DFT results

HSE06 on r2SCAN geometries predicts that an In atom (bonded to 5 O; 2.81 Å from the defect) at an O vacancy with one H 3.7 Å away (charge -1; as H on metal; the missing O was bonded to 3 In; the metals nearest to the vacant site are In at 1.9 Å, In at 2.0 Å, In at 2.4 Å, In at 2.7 Å and Zn at 4.0 Å) in amorphous In-Zn oxide (In:Zn = 5:1) (remark: such values missed their lab check, which had only other elements; a learned potential made the glass; the structure isn't a minimum in HSE06; it may ionize in a larger cell; metals trap two of the electrons, and in HSE06 such forms are almost never as stable as charge +1) has a ¹¹⁵In NMR quadrupolar coupling parameter C_Q of 252 MHz.